Simulation summary

CaCoGeSi2 (I4mm) / PBEsol / bulk modulus K: 106 GPa
thallium(I) hexafluoroantimonate (R-3) / PET-MAD-S 1.6 (machine-learned potential) / bulk modulus K: 19 GPa
In₂AlNAs₂ (P3m1) / HSEsol / bulk modulus K: 83 GPa
PbCd₅Se₆ (lead cadmium selenide) (R3) / PBEsol / bulk modulus K: 43 GPa
Co₃PdSi₄ (cobalt palladium silicide) (R3) / PET-OMat-S (machine-learned potential) / bulk modulus K: 199 GPa
HfTaWMo (Pm) / PET-OMat-S (machine-learned potential) / bulk modulus K: 189 GPa
intermetallic Sc₄Pd₃PtZn₂ (Cm) / MACE-MPA-0 (machine-learned potential) / bulk modulus K: 95 GPa
AlSb₃Nb₄O₁₆ (P1) / PBEsol (remark: doubtful: the cell isn't fully relaxed) / bulk modulus K: 47 GPa
Mg2La2Pd (I4/mmm) / PET-OMAD-S (machine-learned potential) / bulk modulus K: 44 GPa
BaIn2SnO6 (R3) / SevenNet-l3i5 (machine-learned potential) / bulk modulus K: 116 GPa
potassium hexafluoroosmate(V) (R-3m) / PBEsol / bulk modulus K: 16 GPa
Ga2BNP2 (Cm) / MACE-MPA-0 (machine-learned potential) / bulk modulus K: 81 GPa
intermetallic W₂NbIr (Ama2) / PET-OMAD-S (machine-learned potential) / bulk modulus K: 279 GPa
KCaAs (P4/nmm) / PBEsol / bulk modulus K: 23 GPa
MnSnF₆ (manganese tin fluoride) (Fm-3m) / PBEsol (remark: not the ground state) / bulk modulus K: 78 GPa
CsRb₃K₂Tl₂Te₄ (Pm) / PET-OMat-S (machine-learned potential) / bulk modulus K: 10 GPa
CaCuAl₄Ge₂ (calcium copper aluminum germanide) (R-3m) / PET-OMat-S (machine-learned potential) / bulk modulus K: 65 GPa
Y4Hf3ZrSb4 (C2/m) / PBEsol / bulk modulus K: 89 GPa
In₂Ga₂SbAs₃ (P4mm) / PBEsol / bulk modulus K: 56 GPa
Zr4PtGa (I422) / PET-OMat-S (machine-learned potential) / bulk modulus K: 109 GPa
SrB2C2 (I4/mcm) / PET-OMAD-S (machine-learned potential) / bulk modulus K: 133 GPa
intermetallic Mo₃Rh (Pm-3n) / PET-OMAD-S (machine-learned potential) / bulk modulus K: 262 GPa
intermetallic NbV₂ (Fd-3m) / SevenNet-l3i5 (machine-learned potential) / bulk modulus K: 197 GPa
InAuI₂ (indium gold iodide) (C2/m) / PBEsol+D3(BJ) / bulk modulus K: 22 GPa
Ti₃MoCN₃ (R3m) / PBEsol / bulk modulus K: 306 GPa
CrMoSi₃C₅ (R3m) / PET-OMat-S (machine-learned potential) / bulk modulus K: 188 GPa
intermetallic Zr₂Ni₂Sn (Cmmm) / MACE-MPA-0 (machine-learned potential) / bulk modulus K: 112 GPa
YLu3Sb2Te2 (Cm) / PBEsol / bulk modulus K: 68 GPa
In₂Ga₃As₄Sb (R3m) / PBEsol / bulk modulus K: 57 GPa
Cd2Zn2SeTe3 (Pmm2) / PBEsol / bulk modulus K: 48 GPa
CdHg₂S₂Se (Cmc2₁) / Stillinger-Weber (force field) / bulk modulus K: 61 GPa
intermetallic W₆IrNi (Pm-3) / MACE-MPA-0 (machine-learned potential) / bulk modulus K: 326 GPa